DFT results

the chromium niobium sulfide CrNbS4 [Cmmm, orthorhombic] (spins ferromagnetic) was studied in DFT-HSE06, where its calculated band gap equals 0.00 eV.
Sc2Cd3SnO8 [Cm] was studied in revTPSS, where its mean electron effective mass equals 0.29 m_e.
intermetallic Ru2Cu [P4/mmm, tetragonal] was studied in revPBE, where its volume equals 15.9 Å³/atom.
Within DFT-PBE, MgZn2S2Te [Imm2] is found to have a lattice constant a of 4.069 Å, a lattice constant b of 4.118 Å, a lattice constant c of 17.32 Å, a density of 3.968 g/cm³ and a mean distance to the nearest neighbour of 2.453 Å.
MoVS3Te [Pmn21] was studied in PBE+D3(BJ) (remark: doubtful), where its density of states within about 0.4 eV of the Fermi level equals 0.501 states/eV per atom.
VTiCN [P4/mmm, tetragonal] was studied in LAK, where its volume equals 9.5 Å³/atom.
Within SevenNet-l3i5 (machine-learned potential), the hafnium niobium oxide HfNbO4 [R-3m, rhombohedral] is found to have a volume of 10.8 Å³/atom.
Within PET-OMAD-S (machine-learned potential), Cu6AlPb [Pmm2] (remark: without LO-TO splitting) is found to have a highest zone-center phonon frequency of 301 cm-1.